compound	case	functional	remark	result
In DB (neighbors: 2 As, 1 O) near the Al₂O₃/InAs(001) interface (In-terminated InAs)	0.7 Å into the InAs from interface 2, the lower cation-terminated (001) face of InAs against Al2O3, total charge 0, reaction: In• + NH3 → In-NH2 + H	r²SCAN+rVV10	one path at one site in one model; the released atom ends up bonded, not free; a carrier stays in the bands, so the reacting atoms have another charge; not checked against measurements	ΔE_rxn 1.16 eV
pristine anatase TiO₂(101)	ordered monolayer of the phosphonic acid C6H6F9O3P (R-PO(OH)2 → RPO3H* + H*, R = 1H,1H,2H,2H-perfluorohexyl, H* on a surface anion), packing density 2.07 molecules/nm², 2 per supercell	BEEF-vdW on rev-vdW-DF2 geometries	not checked against measurements	SAM formation energy per molecule vs the unfunctionalized surface and gas-phase precursor (negative if exothermic) -2.10 eV
Ga dangling bond (backed by three N) with Zn in place of the Ga near the interface of Al2SiO5 on GaN(0001)	0.8 Å from the Al₂SiO₅/Ga-face GaN(0001) interface (interface 1), on the GaN side	DFT-HSE06	one site in one model; shallow levels aren't counted	charge state stable throughout the band gap of GaN 0.00 e
amorphous In2O3	O atom (neighbours In at 2.11 Å (which has 5 O), In at 2.15 Å (5 O), In at 2.19 Å (6 O)), defect-free, quenched sample 7, 1 eV broadening, energy scale calibrated to ZnO's measured peak	LAK with a full core hole on r²SCAN geometries	such values missed their lab check; a learned potential made the glass	O K-edge XANES onset energy at σ = 0.25 Mb 531.03 eV; normalized first moment of the O K-edge XAS spectrum over 528–548 eV 538.38 eV; energy position of peak 1 of 2 in the O K-edge X-ray absorption near-edge structure 532.8 eV; O K-edge photoabsorption peak location (no. 2 of 2) 537.0 eV